compound & system & functional & remark & result \\
\hline
pristine C54 TiSi2(001) & surface Ti atom (bonded to H and 8 Si, and to C and Al of the adsorbate; level with the adsorbate-free surface's top heavy atom) beside reacted AlHMe2 (split into C2H6Al (on Si and Ti) and H (on Si and Ti)), surface coverage 0.64 nm⁻² & r2SCAN ΔSCF on r2SCAN+rVV10 geometries & its lab check passed, but had no case like this; the thin slab distorts; the surface is metastable, as it has a lower form; its calibration, in a metal, may not carry over; other products may be lower & E_B(Ti 2p3/2) (E_F = 0, calibrated to one experimental line) 453.95 eV \\
amorphous HfO2 sandwiched between Ti3AlC(001) electrodes & Ti atom (bonded to 1 H at 1.96 Å, 1 O at 2.04 Å, 1 C at 2.12 Å and 3 Al at 2.73 to 3.21 Å; bonded to the added H; in the electrode's outer plane) at interstitial H (0.9 Å outside the electrode's outer plane) in a stack & LAK ΔSCF on r2SCAN geometries & atoms' shifts narrowly missed their lab check; one small model of the interface; the stack's own moments are left out & Ti 2p3/2 core-electron binding energy (CEBE) from the Fermi level, with one-line calibration to experiment 454.62 eV; ΔE_B(Ti 2p) relative to the electrode-interior average without the defect 0.45 eV \\
TiO2(101) (anatase, clean surface) & surface Ti atom (bonded to 5 O, and to As of the adsorbate; 0.8 Å below the adsorbate-free surface's top heavy atom) beside intact adsorbed AsH3, surface coverage 0.86 nm⁻² & HSE06 ΔSCF on r2SCAN+rVV10 geometries & its lab check passed, but had no case like this; its calibration, in a metal, may not carry over; less sure for a transition metal in a compound & Ti 2p3/2 binding energy (referenced to the vacuum level of the adsorbate-free surface, calibrated to one measured line) 463.51 eV \\
MIM structure with a monoclinic ZrO2(010) dielectric, TiN(001) electrodes and 5.5 × 10¹⁴ cm⁻² of excess O & Ti atom (bonded to 5 N at 1.96 to 2.19 Å and 1 Cl at 2.49 Å; bonded to the added Cl; 2.4 Å into the electrode from the electrode's outer plane) at Cl on N's site (in the electrode's outer plane) in a stack & LAK ΔSCF on r2SCAN geometries & atoms' shifts narrowly missed their lab check; one small model of the interface & Ti 2p3/2 core-electron binding energy (CEBE) from the Fermi level, with one-line calibration to experiment 454.97 eV; ΔE_B(Ti 2p) relative to the electrode-interior average without the defect 0.05 eV \\
a-HfO2 and a-SiO2 between two TiN(001) electrodes (+1.7 O/nm²) & Ti atom (bonded to 5 N at 1.99 to 2.16 Å and 1 F at 2.25 Å; bonded to the added F; in the electrode's outer plane against the amorphous HfO2) at F on O's site (2.1 Å into the amorphous HfO2 from the electrode's outer plane) in a stack & PBEsol ΔSCF on r2SCAN geometries & atoms' shifts narrowly missed their lab check; one small model of the interface; the stack has a lower, rebuilt form & Ti 2p3/2 core-electron binding energy (CEBE) from the Fermi level, with one-line calibration to experiment 455.62 eV; ΔE_B(Ti 2p) relative to the electrode-interior average without the defect 0.05 eV; initial-state component of the Ti 2p binding-energy shift, referenced to the average peak position inside the electrode in the defect-free structure 0.07 eV; final-state contribution to the Ti 2p core-level shift relative to the mean line inside the electrode without the defect -0.02 eV \\
bare monoclinic HfO2(-111) & Ti atom (in I3Ti; bonded to 3 I, and to 2 O of the surface) of reacted TiI4 (split into I3Ti (on Hf and O) and I (on Hf)), coverage 0.76 per nm² & r2SCAN ΔSCF on r2SCAN+rVV10 geometries & its lab check passed, but had no case like this; its calibration, in a metal, may not carry over; other products may be lower; less sure, as electrons probably drifted into a level that the hole pulls down; less sure for a transition metal in a compound & Ti 2p3/2 binding energy (referenced to the vacuum level of the adsorbate-free surface, calibrated to one measured line) 462.31 eV \\
TiN(111)/orthorhombic Hf0.5Zr0.5O2/TiN(111) stack with 5.6 additional O atoms per nm² & Ti atom (bonded to 3 N at 1.99 to 2.08 Å, 2 O at 2.17 to 2.27 Å and 1 Cl at 2.45 Å; bonded to the added Cl; in the electrode's outer plane that the polarization points towards) at interstitial Cl (1.5 Å into the orthorhombic Hf0.5Zr0.5O2 from the electrode's outer plane that the polarization points towards) in a stack & LAK ΔSCF on r2SCAN geometries & atoms' shifts narrowly missed their lab check; one small model of the interface; the oxide has a head-to-head domain wall; includes a wider rearrangement of the stack; atoms move off their sites & Ti 2p3/2 core-electron binding energy (CEBE) from the Fermi level, with one-line calibration to experiment 454.44 eV; ΔE_B(Ti 2p) relative to the electrode-interior average without the defect -0.59 eV \\
MIM structure with a monoclinic HfO2(010) dielectric, TiN(001) electrodes and 7.5 × 10¹⁴ cm⁻² of excess O & Ti atom (bonded to 5 N at 2.08 to 2.17 Å and 1 O at 2.09 Å; bonded to the added O; 4.4 Å into the electrode from the electrode's other outer plane) at interstitial O (2.4 Å into the electrode from the electrode's outer plane) in a stack & LAK ΔSCF on r2SCAN geometries & atoms' shifts narrowly missed their lab check; one small model of the interface; includes a wider rearrangement of the stack & Ti 2p3/2 core-electron binding energy (CEBE) from the Fermi level, with one-line calibration to experiment 455.00 eV; ΔE_B(Ti 2p) relative to the electrode-interior average without the defect -0.02 eV \\
Si3N4(0001) (β phase, NH2: 6.0 nm⁻², NH: 6.0 nm⁻²) & Ti atom (in a molecule with no bond to the surface; bonded to 4 N) of intact adsorbed Ti(NMe2)4, surface coverage 0.67 nm⁻² & PBEsol ΔSCF on r2SCAN+rVV10 geometries & its lab check passed, but had no case like this; its calibration, in a metal, may not carry over; less sure for a transition metal in a compound & Ti 2p3/2 binding energy (referenced to the vacuum level of the adsorbate-free surface, calibrated to one measured line) 459.69 eV \\
bare TiN(100) & surface Ti atom (bonded to 5 N, and to Cl of the adsorbate; level with the adsorbate-free surface's top heavy atom) beside reacted SiH3Cl (split into SiH3 (on N and Ti) and Cl (on Ti)), coverage 0.86 per nm² & RPBE ΔSCF on r2SCAN+rVV10 geometries & its lab check passed, but had no case like this; its calibration, in a metal, may not carry over; other products may be lower & E_B(Ti 2p3/2) (E_F = 0, calibrated to one experimental line) 454.91 eV \\
bare Pd(111) & Ti atom (in C6H18N3Ti; bonded to 3 N, and to 3 Pd of the surface) of the adsorbed product of the step Ti(NMe2)4 → Ti(NMe2)3* + NMe2*, coverage 0.95 per nm² & PBEsol ΔSCF on r2SCAN+rVV10 geometries & its lab check passed, but had no case like this; its calibration, in a metal, may not carry over; the product may have lower forms; less sure for a transition metal in a compound & E_B(Ti 2p3/2) (E_F = 0, calibrated to one experimental line) 454.91 eV \\
clean Ti(0001) & surface Ti atom (bonded to 9 Ti, and to 3 C, O and Mo of the adsorbate; 0.1 Å above the adsorbate-free surface's top heavy atom) beside reacted Mo(CO)6 (split into C4MoO4 (on Ti), C (on Ti), O (on Ti) and CO (on Ti)), surface coverage 0.84 nm⁻² & RPBE ΔSCF on r2SCAN+rVV10 geometries & its lab check passed, but had no case like this; other products may be lower & E_B(Ti 2p3/2) (E_F = 0, calibrated to one experimental line) 454.05 eV; Ti 2p3/2 binding energy shift relative to the substrate peak 0.31 eV \\
TiN(001)/a-SiO2/TiN(001) (+1.7 O/nm²) & Ti atom (bonded to 5 N at 1.98 to 2.25 Å and 1 Si at 2.98 Å; 2.2 Å from the defect's centre; in the electrode's outer plane) at an O vacancy (2.0 Å into the amorphous SiO2 from the electrode's outer plane) in a stack & LAK ΔSCF on r2SCAN geometries & atoms' shifts narrowly missed their lab check; one small model of the interface & Ti 2p3/2 core-electron binding energy (CEBE) from the Fermi level, with one-line calibration to experiment 454.90 eV; ΔE_B(Ti 2p) relative to the electrode-interior average without the defect -0.07 eV \\
hydroxylated monoclinic ZrO2(-111), with 4.5 bridging OH per nm² & Ti atom (in C6H18N3Ti; bonded to 3 N, and to 2 O of the surface) of the adsorbed product of the step O-H* + Ti(NMe2)4 → O-Ti(NMe2)3* + HNMe2, coverage 0.75 per nm² & PBEsol ΔSCF on r2SCAN+rVV10 geometries & its lab check passed, but had no case like this; its calibration, in a metal, may not carry over; the product may have lower forms; less sure for a transition metal in a compound & Ti 2p3/2 binding energy (referenced to the vacuum level of the adsorbate-free surface, calibrated to one measured line) 460.55 eV \\
clean Ir(111) & Ti atom (bonded to 4 O, and to Ir of the surface) of intact adsorbed Ti(OMe)4, surface coverage 0.98 nm⁻² & RPBE ΔSCF on r2SCAN+rVV10 geometries & its lab check passed, but had no case like this; its calibration, in a metal, may not carry over; less sure for a transition metal in a compound & E_B(Ti 2p3/2) (E_F = 0, calibrated to one experimental line) 455.40 eV \\